[r2SCAN+rVV10] KCuH2 (I4/mcm): volumetric mass density = 2.89 g cm⁻³, atomization energy per atom = 2.50 eV atom⁻¹
[DFT-r2SCAN] alpha-W2C (P-3m1): volumetric mass density = 16.82 g cm⁻³, E_compound − E_competing phases = 184 meV/atom, atomization energy per atom = 7.78 eV atom⁻¹, density of states at the Fermi energy = 0.45 per eV per atom; vs experiment: density 17.2 g/cm³ (Mo2C type, pycnometer); W2C (hexagonal): cohesive energy 8.44 eV per atom (atomization energy from thermochemical data at 298 K)
[an independent-particle absorption spectrum (r2SCAN, shifted to HSE06's gap)] HgF (I4/mmm) (remark: by direct transitions alone, 1.18 eV above the indirect gap): E(α = 1 μm⁻¹) = 3.57 eV
[DFT-PBEsol] HBO2 (P21): calculated bandgap = 7.3 eV
[DFT-r2SCAN] Mg2AuGa3 (Cmcm): volumetric mass density = 6.99 g cm⁻³, atomization energy per atom = 2.75 eV atom⁻¹, density of states at the Fermi energy = 0.298 per eV per atom
[r2SCAN+rVV10] PClF2 (P21/m): formation energy per atom = -1.9 eV atom⁻¹
[r2SCAN+rVV10] CaMg2Sb2 (P-3m1) (remark: without LO-TO splitting): highest optical phonon frequency at Γ = 252 cm⁻¹
[DFT-HSE06] ilmenite-type TiSnO3 (R-3): calculated minimum direct band gap = 2.35 eV
[DFT-r2SCAN] UCoNi2B2 (Cmmm): formation energy per atom = -0.3 eV atom⁻¹
[PBEsol, quasi-harmonic to first order] MgCrHf2N4 (I-4m2): average linear thermal expansion coefficient at 300 K (PBEsol) = 7.7 ×10⁻⁶ K⁻¹, DFT-PBEsol average linear TEC in the range 300–1000 K = 9.2 ×10⁻⁶ K⁻¹, average Grüneisen parameter at 300 K (PBEsol) = 1.70
[DFT-HSE06] Ag2AlBS4 (I-4): calculated bandgap = 3.2 eV
[DFT-r2SCAN] MgAl2SiO6 (R3): formation energy per atom = -3.1 eV atom⁻¹